Computed values

Se4O9 (#148) (-3% biaxial (0001) strain at constant perpendicular cell length) was studied in rVV10, where its strain energy E_s equals 11.82 meV atom⁻¹ and its ⟨σ_∥⟩ (tension positive) equals -5.519 GPa. hexagonal gallium nitride (ε = +2.4% along [1-100], all other strain components zero) was studied in r²SCAN, where its strain energy E_s equals 6.899 meV atom⁻¹ and its stress along the uniaxial loading direction (positive for tension) equals 8.251 GPa. Within PET-OMAD-S (machine-learned potential), AlBNAs (#160) (biaxial ε_∥ = -2%, (11-20) plane) is found to have a strain energy E_s of 10.29 meV atom⁻¹ and a ⟨σ_∥⟩ (tension positive) of -7.001 GPa. CaGaH5 (#4) (biaxial ε_∥ = +2%, (001) plane) was studied in PBEsol, where its strain energy E_s equals 2.070 meV atom⁻¹ and its ⟨σ_∥⟩ (tension positive) equals 1.615 GPa. CrMo3Ru2 (#166) (+2.4% biaxial (11-20) strain at constant perpendicular cell length) was studied in vdW-DF2, where its strain energy E_s equals 25.51 meV atom⁻¹ and its ⟨σ_∥⟩ (tension positive) equals 9.954 GPa. Within MACE-MPA-0 (machine-learned potential), NaAg4Br5 (#139) (+1.6% biaxial (001) strain at constant perpendicular cell length) is found to have a strain energy E_s of 2.869 meV atom⁻¹ and a ⟨σ_∥⟩ (tension positive) of 1.063 GPa. Within PET-MAD-S 1.6 (machine-learned potential), ordered GaP0.8Sb0.2 (#44) (biaxial ε_∥ = +0.5%, (100) plane) is found to have a strain energy E_s of 0.540 meV atom⁻¹ and a ⟨σ_∥⟩ (tension positive) of 0.779 GPa. In4AsPSb2 (#8) ([010], [100] shear strain component = +3.6%) was studied in vdW-DF3-opt2, where its strain energy E_s equals 2.216 meV atom⁻¹ and its shear stress σ_s equals 0.637 GPa. Within r²SCAN, Rb2Ag2SeTe (#187) (biaxial ε_∥ = -1%, (10-10) plane) is found to have a strain energy E_s of 1.005 meV atom⁻¹ and a ⟨σ_∥⟩ (tension positive) of -0.509 GPa. Within WC, K2NiF4-type dicalcium silicate ([001], [100] shear strain component = +4.5%) is found to have a strain energy E_s of 7.189 meV atom⁻¹ and a shear stress σ_s of 4.797 GPa. Mg2Zn2S3Te (#160) (biaxial ε_∥ = +1.5%, (0001) plane) was studied in BLYP, where its strain energy E_s equals 3.408 meV atom⁻¹ and its ⟨σ_∥⟩ (tension positive) equals 1.393 GPa. Pb2Fe2OS2F2 (#139) (biaxial ε_∥ = -1%, (001) plane) was studied in PET-OMat-S (machine-learned potential), where its strain energy E_s equals 1.885 meV atom⁻¹ and its ⟨σ_∥⟩ (tension positive) equals -1.771 GPa. Within optPBE-vdW, W3MoS2Se6 (#156) (biaxial ε_∥ = +1.5%, (0001) plane) is found to have a strain energy E_s of 6.051 meV atom⁻¹ and a ⟨σ_∥⟩ (tension positive) of 3.111 GPa. Within r2SCAN+rVV10, chromium disilicide (#70) (biaxial ε_∥ = +3%, (001) plane) is found to have a strain energy E_s of 21.06 meV atom⁻¹ and a ⟨σ_∥⟩ (tension positive) of 9.151 GPa. Within PBEsol, MgZrIrIn (#216) (uniaxial strain ∥ [110]: -3%) is found to have a strain energy E_s of 6.490 meV atom⁻¹ and a stress along the uniaxial loading direction (positive for tension) of -3.795 GPa. chalcopyrite copper gallium diselenide (biaxial ε_∥ = +2.25%, (110) plane) was studied in r²SCAN, where its strain energy E_s equals 8.926 meV atom⁻¹ and its ⟨σ_∥⟩ (tension positive) equals 2.852 GPa.